DFT results

At the scalar-relativistic r2SCAN level, an isolated neutral La–Lu atom pair (lowest state identified, spin-unrestricted SCF) shows a net number of unpaired electrons at 0.4 Å of 0.00, a net number of unpaired electrons at 0.45 Å of 0.00, a net number of unpaired electrons at 0.5 Å of 2, a net number of unpaired electrons at 0.8 Å of 2, a net number of unpaired electrons at 0.9 Å of 2 and a net number of unpaired electrons at 1 Å of 2. At the scalar-relativistic r2SCAN level, an isolated pair of neutral Fe atoms (lowest electronic state found, spin-unrestricted) shows a net number of unpaired electrons at 0.6 Å of 4, a net number of unpaired electrons at 0.7 Å of 4, a net number of unpaired electrons at 0.8 Å of 4, a net number of unpaired electrons at 0.9 Å of 2, a net number of unpaired electrons at 1 Å of 2 and a net number of unpaired electrons at 1.1 Å of 2.